Q: What does DD-r2SCAN give for interstitial N in monoclinic ZrO2 [P21/c] (net spin 1 μB at charge +4 and 0 μB at charge +3, in a metastable form at charge +3) (remark: one charge is never the lowest (negative U); the host also self-traps holes; such barriers missed their lab check, and real ones can be far lower)?
A: The classical hole trapping barrier from configuration-coordinate potential energy curves, defect charge +3 before capture is 0.05 eV and the Marcus activation energy for hole capture by the defect in charge state +3 is 0.05 eV.

Task: estimate the r²SCAN result for Tc at the Zn position in B4 ZnO (total spin moment of 3 μB in the +2 charge state and 4 μB in the +1 charge state, with a metastable structure in the +2 charge state) (remark: such barriers missed their lab check, and real ones can be far lower).
Answer: classical hole trapping barrier from configuration-coordinate potential energy curves, defect charge +1 before capture 0.01 eV

Task: estimate the HSE result for a nearest-neighbor Te_Si–Pt_Si pair in diamond cubic silicon (net spin moment: 1 μB for charge +1, 0 μB for charge 0) (remark: the spin is unsure; from an extrapolated curve; such barriers missed their lab check, and real ones can be far lower).
Answer: classical hole trapping barrier from configuration-coordinate potential energy curves, defect charge 0 before capture 0.31 eV

Task: estimate the DD-r2SCAN result for V_O in cubic scandium oxide (net spin moment: 0 μB for charge 0, 1 μB for charge -1) (remark: such barriers missed their lab check, and real ones can be far lower).
Answer: classical electron trapping barrier from configuration-coordinate potential energy curves, defect charge 0 before capture 0.00 eV and Marcus barrier for electron capture in charge state 0 0.00 eV